- Cu<sub>2</sub>GaInO<sub>4</sub> (space group P-3m1): HSE06 calculated largest energy gap near the Fermi level 1.951 eV, calculated energy of the lowest unoccupied state relative to the highest occupied state 1.951 eV
- orthorhombic perovskite potassium metaniobate, neutral Nb vacancy defect, periodic cell with 30 atoms: HSE06@PBE (remark: doubtful) calculated largest energy gap near the Fermi level 2.770 eV
- RbSn2P3O12 (space group R-3): vdW-DF-cx calculated largest energy gap near the Fermi level 3.476 eV, calculated energy of the lowest unoccupied state relative to the highest occupied state 3.476 eV
- Ga4Al3As7 (space group R3m): r2SCAN calculated largest energy gap near the Fermi level 1.318 eV, calculated energy of the lowest unoccupied state relative to the highest occupied state 1.318 eV